Calculated properties

When Mn3TeO8 [#12] is calculated with rVV10 (remark: not the ground state; doubtful: this method may have relaxed the cell to another structure than the given one), the density of states within about 0.4 eV of the Fermi level is 0.328 states/eV per atom, the spin polarisation near the Fermi level is -7.06 % and the largest spin moment on one atom is 2.689 μB.
When Bi8Se5Cl [#160] (middle dopant pair) is calculated with r2SCAN+D3(BJ), the lattice constant a is 8.647 Å, the lattice constant c is 40.13 Å and the shortest distance between the two Cl atoms is 5.880 Å.
When tantalum on the tin site in a sheet of SnTeS4 (sublattice concentration 1/12) is calculated with HSE06 (remark: doubtful: it includes the strain energy of another functional's geometry), the substitution energy is -2.24 eV.
When Mn4Ir3PtSn4 [P-43m] is calculated with PET-OMat-S (machine-learned potential) (remark: not the ground state), the shear modulus (Hill average) is 22.61 GPa, the Young's modulus (Hill average) is 63.40 GPa, the highest zone-centre vibration of the computed cell is 189.7 cm⁻¹, the energy of mixing from MnPtSn and MnIrSn in the F-43m structure is 3.295 meV/atom, the Poisson's ratio (Hill average) is 0.402 and the longitudinal speed of sound in a polycrystal is 3.645 km/s.
We ran LDA on the HfMoN(110) surface [#129] (9.0 Å thick film) (remark: doubtful: it includes the strain energy of another functional's geometry) and found that its surface energy is 2.42 J/m2.
We ran r2SCAN+D3(BJ) on HfTe2 [R-3m] and found that its lattice constant a is 3.964 Å, its lattice constant c is 20.86 Å, its density is 7.609 g/cm³, its mean distance to the nearest neighbour is 2.878 Å and its mean spacing of the layers is 6.955 Å.
We ran PBEsol on the MgNi(10-10) surface [#194] (4.3 Å thick film) and found that its surface energy is 1.56 J/m2.
We ran HSE06 on a (110) slab of ThSb (t ≈ 11 Å, outermost Th atoms replaced with La) and found that its work function is 3.72 eV.
When MoTe2 [#187] is calculated with rVV10, the mean electron effective mass is 0.59 m_e.
When neutral zirconium on the silver site in Zr4PtAg [#123] (24-atom cell, μ_i = μ_i(pure element)) is calculated with BEEF-vdW (remark: doubtful: it includes the strain energy of another functional's geometry), the formation energy is 0.82 eV.
We ran HISS on ordered SbTeSe0.5S0.5 [#2] (remark: doubtful: this method may have relaxed the cell to another structure than the given one) and found that its volume is 32.8 Å³/atom.
When the (100) surface of YZnGa3 [I4mm] (12.5 Å film) is calculated with r2SCAN+SOC, the density of states within about 0.2 eV of the Fermi level is 0.253 states/eV per atom.